{"formula": "TiRu3", "sg": "I4/mmm", "xc": "GGA-PBEsol", "formation energy [eV/atom]": -0.15}
{"formula": "CsAu3Se2", "sg": "P-3m1", "xc": "SCAN", "formation energy [eV/atom]": -0.56}
{"formula": "W2MoN3", "sg": "P-6m2", "xc": "GGA-PBE", "formation energy [eV/atom]": -0.37}
{"formula": "AlScIn2N4", "sg": "I-4m2", "xc": "LDA", "remark": "doubtful: it includes the strain energy of another functional's geometry", "formation energy [eV/atom]": -0.87}
{"formula": "4H-ZnS", "case": "input structure in space group P63mc", "xc": "GGA-PBEsol", "formation energy [eV/atom]": -0.81, "measured": "ZnS (zincblende, F-43m): formation enthalpy -206 kJ/mol (298.15 K)"}
{"formula": "TaWSi", "sg": "P3m1", "xc": "GGA-PBEsol", "formation energy [eV/atom]": 0.18}
{"formula": "RuIr", "sg": "P4/mmm", "xc": "MACE-MPA-0 (machine-learned potential)", "formation energy [eV/atom]": -0.02}
{"formula": "TaWCo6", "sg": "P-6m2", "xc": "GGA-PBE", "formation energy [eV/atom]": -0.16}